| compound | symmetry | case | functional | work function [eV] |
|---|---|---|---|---|
| holmium nickel silicide Ho2Ni3Si5 | Ibam, #72 | (101) face, non-spin-polarized | r2SCAN | 4.20 |